Q: What does GGA-PBEsol give for TiV2RuO6 [R3]?
A: The formation enthalpy is -2.20 eV atom⁻¹.

Task: estimate the MACE-MPA-0 (machine-learned potential) result for NdNaOS [P4/nmm].
Answer: formation enthalpy -2.25 eV atom⁻¹

Q: What does revTPSS give for W3Hf2Si10 [C2/m] (remark: doubtful: it includes the strain energy of another functional's geometry)?
A: The formation enthalpy is -0.47 eV atom⁻¹.

Task: estimate the MACE-MPA-0 (machine-learned potential) result for MgZnO2 [P3m1].
Answer: formation enthalpy -2.17 eV atom⁻¹

Q: What does GGA-PBE give for HgZnSe2 [P63mc]?
A: The formation enthalpy is -0.45 eV atom⁻¹.

Task: estimate the WC result for Cs2CuScI6 [Fm-3m] (remark: doubtful: it includes the strain energy of another functional's geometry).
Answer: formation enthalpy -1.41 eV atom⁻¹

Q: What does LDA give for MoReSe4 [P-6m2] (remark: doubtful: it includes the strain energy of another functional's geometry)?
A: The formation enthalpy is -0.42 eV atom⁻¹.

In the lab, CdSnAs2 (I-42d) shows a formation enthalpy of -60.7 kJ/mol.
Task: estimate the PET-OMAD-S (machine-learned potential) result for CdSnAs2 [Aem2].
Answer: formation enthalpy -0.07 eV atom⁻¹

Task: estimate the GGA-PBEsol result for Ca3Cu2FeO6 [P4/mmm].
Answer: formation enthalpy -1.94 eV atom⁻¹

Q: What does GGA-PBEsol give for Sr2ZrTiO6 [P4/mmm]?
A: The formation enthalpy is -3.27 eV atom⁻¹.

Task: estimate the r²SCAN+rVV10 result for ordered Sn0.5Ge0.5P [R3m] (remark: doubtful: it includes the strain energy of another functional's geometry).
Answer: formation enthalpy 0.07 eV atom⁻¹

Q: What does GGA-PBEsol give for Nb3HfO8 [Imm2] (remark: doubtful: the cell isn't fully relaxed)?
A: The formation enthalpy is -2.82 eV atom⁻¹.